compound & symmetry & system & theory & electron affinity [eV] \\
\hline
(110)-oriented tetragonal ScInN$_2$ surface & P4/mmm & 4.5 Å film & HSE06 & 3.25 \\
zinc-blende SiGe & F-43m & (110) surface, 7.9 Å film, hydrogen-capped & PW91+SOC & 3.38 \\
orthorhombic PbHfO$_3$ (lead hafnate) & Pnma & (001) slab, 11.6 Å film & PBEsol & 3.30 \\
(010)-oriented monoclinic GeSi$_2$N$_4$ surface & P2$_1$/m & 7.4 Å film & PBEsol & 4.89 \\